Computed values

Ag15CuTa15NbO48 (P1) by DFT-r2SCAN → effective electron mass m_n* in the direction of lowest mass 0.40 m_e, electron effective mass in the heaviest direction 1.17 m_e, CB to CB+1 separation ΔE at the CBM k-point 0.03 eV, smallest vertical gap to the next band up among states near the conduction band edge 0.01 eV, absolute CBM offset between spin channels 0.00 eV, energy separation between the highest and second-highest valence bands at the VBM k-point 0.49 eV